Within transition-state theory on rev-vdW-DF2//r²SCAN+rVV10, the reaction [C3H7O]* + MoO2Cl2 → Cl* + [C3H7O]MoO2Cl at a full inhibitor layer of isopropanol (bound by iPrOH + OH* → C3H7O* + H2O; 3.6 per nm²), less one molecule per cell, on a-Al2O3 (7.2 OH/nm²) (A = 1.11 nm², P = 10 Pa) (remark: not checked against measurements; an unconfirmed saddle; one patch of a glass that a learned potential made; the slab has a lower form; with estimated vibrations) is found to have a log₁₀ of the net reaction rate per surface site (s⁻¹) at 250 °C, side reactions ignored of 1.4, a log₁₀ of the net reaction rate per surface site (s⁻¹) at 400 °C, side reactions ignored of 0.9 and a log₁₀ of the net reaction rate per surface site (s⁻¹) at 550 °C, side reactions ignored of 0.6.
The reaction Ti(NMe2)4 → C8H23N4Ti* + H* (by C-H scission; Ti(NMe2)4 = tetrakis(dimethylamido)titanium) at a full inhibitor layer of acetic acid (bound by AcOH → C2H3O2* + ½ H2; 7.6 per nm²), less one molecule per cell, on clean ruthenium (0001) surface (A = 1.57 nm², P = 10 Pa) was studied in transition-state theory on optB88-vdW//r²SCAN+rVV10 (remark: not checked against measurements; a product has no bond to the surface, and might desorb; assumes that the H is carried off; with estimated vibrations), where its log₁₀ of the net reaction rate per surface site (s⁻¹) at 150 °C, side reactions ignored equals -13.0, its log₁₀ of the net reaction rate per surface site (s⁻¹) at 250 °C, side reactions ignored equals -11.8 and its log₁₀ of the net reaction rate per surface site (s⁻¹) at 350 °C, side reactions ignored equals -11.0.
The reaction Hf(NMe2)4 → HfC8H24N4(H)* (in which the surface's O-H bond parts, with what it took from the surface in brackets; Hf(NMe2)4 = tetrakis(dimethylamido)hafnium) at a full inhibitor layer of methanethiol (bound by MeSH + OH* → CH3S* + H2O; 3.3 per nm²), less one molecule per cell, on amorphous HfO2 with 6.7 OH per nm² (1.19 nm² cell, gas at 10 Pa) was studied in transition-state theory on ωB97M-V//r²SCAN+rVV10 (remark: not checked against measurements; one patch of a glass that a learned potential made; the product can fall back, so it assumes a further step that takes 1 s; with estimated vibrations), where its log₁₀ of the net reaction rate per surface site (s⁻¹) at 150 °C, side reactions ignored equals 0.5, its log₁₀ of the net reaction rate per surface site (s⁻¹) at 250 °C, side reactions ignored equals -3.6 and its log₁₀ of the net reaction rate per surface site (s⁻¹) at 350 °C, side reactions ignored equals -6.3.
The reaction Si-H* + aniline → Si-NHPh* + H2 on β-Si3N4(0001) functionalized with Si-H (6.0 nm⁻²) and NH (6.0 nm⁻²) (A = 1.50 nm², P = 10 Pa) was studied in transition-state theory on optB88-vdW//r²SCAN+rVV10 (remark: r2SCAN+rVV10 missed its lab check on sticking probabilities), where its log₁₀ of the net reaction rate per surface site (s⁻¹) at 150 °C, side reactions ignored equals -19.5, its log₁₀ of the net reaction rate per surface site (s⁻¹) at 250 °C, side reactions ignored equals -15.9, its log₁₀ of the net reaction rate per surface site (s⁻¹) at 350 °C, side reactions ignored equals -13.5 and its log₁₀ of the net reaction rate per surface site (s⁻¹) at 450 °C, side reactions ignored equals -11.7.
Within transition-state theory on r²SCAN+rVV10, the reaction Hf(NMe2)4 → C8H23HfN4* + H* (by C-H scission; Hf(NMe2)4 = tetrakis(dimethylamido)hafnium) at a full inhibitor layer of (diethylamino)trimethylsilane (bound by SiMe3(NEt2) → SiC7H18N* + ½ H2; 2.0 per nm²), less one molecule per cell, on bare W(110) (1.48 nm² cell, gas at 10 Pa) (remark: not checked against measurements; an unconfirmed saddle; with estimated vibrations) is found to have a log₁₀ of the net reaction rate per surface site (s⁻¹) at 150 °C, side reactions ignored of 4.1, a log₁₀ of the net reaction rate per surface site (s⁻¹) at 250 °C, side reactions ignored of 4.1 and a log₁₀ of the net reaction rate per surface site (s⁻¹) at 350 °C, side reactions ignored of 4.0.
Within transition-state theory on optB88-vdW//r²SCAN+rVV10, the reaction OH* + BuSH → SBu* + H2O (BuSH = butanethiol) on Si(100)-(2×1) with one Si–OH and one Si–H per dimer and all Si–OH sites along the same edge of the row (A = 1.18 nm², P = 10 Pa) (remark: r2SCAN+rVV10 missed its lab check on sticking probabilities) is found to have a log₁₀ of the net reaction rate per surface site (s⁻¹) at 150 °C, side reactions ignored of -6.5, a log₁₀ of the net reaction rate per surface site (s⁻¹) at 250 °C, side reactions ignored of -5.6, a log₁₀ of the net reaction rate per surface site (s⁻¹) at 350 °C, side reactions ignored of -5.0 and a log₁₀ of the net reaction rate per surface site (s⁻¹) at 450 °C, side reactions ignored of -4.5.
Within transition-state theory on rev-vdW-DF2//r²SCAN+rVV10, the reaction O-H* + EtI → O-C2H5* + HI (EtI = iodoethane) on methylated amorphous SiO2 (a model of SiOCH), with 2.8 Si-CH3 and 1.4 OH per nm² (1.45 nm² cell, gas at 10 Pa) (remark: this method missed its lab check on sticking probabilities; one patch of a glass that a learned potential made; the slab may have a lower form) is found to have a log₁₀ of the net reaction rate per surface site (s⁻¹) at 150 °C, side reactions ignored of -17.2, a log₁₀ of the net reaction rate per surface site (s⁻¹) at 250 °C, side reactions ignored of -13.8, a log₁₀ of the net reaction rate per surface site (s⁻¹) at 350 °C, side reactions ignored of -11.5 and a log₁₀ of the net reaction rate per surface site (s⁻¹) at 450 °C, side reactions ignored of -9.8.
Within transition-state theory on rev-vdW-DF2//r²SCAN+rVV10, the reaction Ru(tmm)(CO)3 → Ru(tmm)(CO)2* + CO (Ru(tmm)(CO)3 = tricarbonyl(trimethylenemethane)ruthenium) on a-Ta2O5 (4.7 OH/nm²) (A = 1.27 nm², P = 10 Pa) (remark: this method missed its lab check on sticking probabilities; one patch of a glass that a learned potential made; the slab has a lower form) is found to have a log₁₀ of the net reaction rate per surface site (s⁻¹) at 150 °C, side reactions ignored of -12.1, a log₁₀ of the net reaction rate per surface site (s⁻¹) at 250 °C, side reactions ignored of -9.9, a log₁₀ of the net reaction rate per surface site (s⁻¹) at 350 °C, side reactions ignored of -8.5 and a log₁₀ of the net reaction rate per surface site (s⁻¹) at 450 °C, side reactions ignored of -7.4.
The reaction O-H* + MoO2Br2 → O-MoOBr2(OH)* on amorphous MoO3 with 4.1 OH per nm² (a model of molybdenum's native oxide) (1.46 nm² cell, gas at 10 Pa) was studied in transition-state theory on HSE06-D3(BJ)//r²SCAN+rVV10 (remark: r2SCAN+rVV10 missed its lab check on sticking probabilities; an upper limit; from a constrained structure, not a true saddle; one patch of a glass that a learned potential made; the product can fall back, so it assumes a further step that takes 1 s; with estimated vibrations), where its log₁₀ of the net reaction rate per surface site (s⁻¹) at 150 °C, side reactions ignored equals -4.9, its log₁₀ of the net reaction rate per surface site (s⁻¹) at 250 °C, side reactions ignored equals -6.7, its log₁₀ of the net reaction rate per surface site (s⁻¹) at 350 °C, side reactions ignored equals -7.9 and its log₁₀ of the net reaction rate per surface site (s⁻¹) at 450 °C, side reactions ignored equals -8.7.
Within transition-state theory on optB88-vdW//r²SCAN+rVV10, the reaction Hf(NMe2)4 → C8H23HfN4* + H* (by C-H scission; Hf(NMe2)4 = tetrakis(dimethylamido)hafnium) at a full inhibitor layer of pyridine (bound by pyridine → C5H4N* + ½ H2; 4.6 per nm²), less one molecule per cell, on clean molybdenum (110) surface (A = 1.54 nm², P = 10 Pa) (remark: not checked against measurements; assumes that the H is carried off; with estimated vibrations) is found to have a log₁₀ of the net reaction rate per surface site (s⁻¹) at 150 °C, side reactions ignored of -6.3, a log₁₀ of the net reaction rate per surface site (s⁻¹) at 250 °C, side reactions ignored of -6.3 and a log₁₀ of the net reaction rate per surface site (s⁻¹) at 350 °C, side reactions ignored of -6.3.
Within transition-state theory on r²SCAN+rVV10, the reaction [C8H10N]* + Ru(EtCp)2 → EtCp* + [C8H10N]Ru(EtCp)* (Ru(EtCp)2 = bis(ethylcyclopentadienyl)ruthenium) at a full inhibitor layer of N,N-dimethylaniline (bound by PhNMe2 → C8H10N* + ½ H2; 2.2 per nm²), less one molecule per cell, on clean TiN(100) (A = 1.78 nm², P = 10 Pa) (remark: not checked against measurements; from a constrained structure, not a true saddle; its electronic state is in doubt; the final products' energy is unknown; with estimated vibrations) is found to have a log₁₀ of the net reaction rate per surface site (s⁻¹) at 150 °C, side reactions ignored of -52.7, a log₁₀ of the net reaction rate per surface site (s⁻¹) at 250 °C, side reactions ignored of -42.1 and a log₁₀ of the net reaction rate per surface site (s⁻¹) at 350 °C, side reactions ignored of -35.4.